First-principles data

## Rb2PdSSe [Imm2]
HSE06 results
calculated smallest direct gap: 2.644 eV

## Pd6CuAu2Zn3 [Cmmm], at 20 GPa
HSE06 results
volume: 13.4 Å³/atom